Sc6Rh7Al16 (space group Fm-3m) by r²SCAN → calculated density 5.07 g cm⁻³, energy relative to competing phases 4 meV/atom, crystal binding energy relative to isolated atoms 5.02 eV atom⁻¹, total density of states (TDOS) at EF 0.47 per eV per atom
NaScSe2 (space group R-3m) by r²SCAN → calculated density 4.08 g cm⁻³, energy relative to competing phases -137 meV/atom, crystal binding energy relative to isolated atoms 4.38 eV atom⁻¹
D019 Ti3Ga by r²SCAN → calculated density 5.48 g cm⁻³, energy relative to competing phases -1 meV/atom, crystal binding energy relative to isolated atoms 4.57 eV atom⁻¹, total density of states (TDOS) at EF 0.60 per eV per atom
Na2CdCl4 (space group Pbam) by r2SCAN+rVV10 → calculated density 3.11 g cm⁻³, energy relative to competing phases 4 meV/atom, crystal binding energy relative to isolated atoms 3.09 eV atom⁻¹
K4BaSb2 (space group R-3m) by r2SCAN+rVV10 → calculated density 3.18 g cm⁻³, energy relative to competing phases 60 meV/atom, crystal binding energy relative to isolated atoms 2.34 eV atom⁻¹
Ni6Pt5 (space group P1) by r²SCAN → calculated density 15.39 g cm⁻³, energy relative to competing phases 31 meV/atom, crystal binding energy relative to isolated atoms 5.21 eV atom⁻¹, total density of states (TDOS) at EF 0.73 per eV per atom
α-Cu2As2O7 by r²SCAN → calculated density 4.67 g cm⁻³, energy relative to competing phases 2 meV/atom, crystal binding energy relative to isolated atoms 4.15 eV atom⁻¹; vs lab value: Cu2As2O7 (monoclinic): density 4.67 g/cm³
Li3Cr2(PO4)2F2 (space group P-1) by r2SCAN+U → calculated density 3.25 g cm⁻³, energy relative to competing phases 36 meV/atom
V5Se8 (space group C2/m) by r2SCAN+rVV10 → calculated density 5.69 g cm⁻³, energy relative to competing phases -18 meV/atom, crystal binding energy relative to isolated atoms 4.55 eV atom⁻¹, total density of states (TDOS) at EF 0.06 per eV per atom
BaLaSn (space group I4/mmm) by r²SCAN → calculated density 5.41 g cm⁻³, energy relative to competing phases 30 meV/atom, crystal binding energy relative to isolated atoms 3.80 eV atom⁻¹, total density of states (TDOS) at EF 0.50 per eV per atom
chondrodite (Mg5Si2O8F2) by r²SCAN → calculated density 3.21 g cm⁻³, energy relative to competing phases -3 meV/atom, crystal binding energy relative to isolated atoms 5.72 eV atom⁻¹; vs lab value: density 3.136 g/cm³ (chondrodite, 298 K, X-ray diffraction)
Cs3IrO4 (space group I4/mmm) by r²SCAN → calculated density 5.94 g cm⁻³, energy relative to competing phases -49 meV/atom, crystal binding energy relative to isolated atoms 3.93 eV atom⁻¹